Computed values

- diamond cubic Si [Fd-3m], interstitial Ca, charge +1, spin 1/2, about C3v symmetry, nucleus: Si with 4 Si at 2.36 Å, 7.07 Å from the atom with the most spin, mean of 3 alike: r²SCAN on HSE06 geometries (remark: probably depends on the cell's size; the isotropic part lacks core polarization) A_iso(²⁹Si) -15.2 MHz, b(²⁹Si) (A∥ = a + 2b) -0.16 MHz
- 4H-silicon carbide [P6₃mc], (Cl_C–V_Si) defect complex, 4H polytype, charge +1, spin 1, on the hexagonal site of Si and the quasi-cubic site of C, about Cs symmetry, nucleus: Si with 4 C at 1.83 to 1.91 Å, 1.83 Å from the atom with the most spin, mean of 2 alike: PBEsol on HSE06 geometries (remark: the isotropic part lacks core polarization) A_iso(²⁹Si) 10.1 MHz, b(²⁹Si) (A∥ = a + 2b) -0.01 MHz
- beta-Si3N4 [P63/m], C on Si's site, charge +1, spin 1/2, about Cs symmetry, nucleus: Si with 4 N at 1.73 Å, 1.73 Å from the atom with the most spin: r²SCAN on HSE06 geometries (remark: the isotropic part lacks core polarization) A_iso(²⁹Si) 32.2 MHz, b(²⁹Si) (A∥ = a + 2b) 0.42 MHz